First-principles data

[r2SCAN] diamond cubic Si (Fd-3m), As on Si's site next to Te on Si's site, charge +1 (remark: such values missed their lab check; one k-point can split like atoms by about 0.3 eV; the frozen core may make Si's shifts 10 to 20% too large): initial-state Si 2p BE shift vs. the perfect crystal (avg. of 3 atoms, 4.9 Å from defect center) = 0.17 eV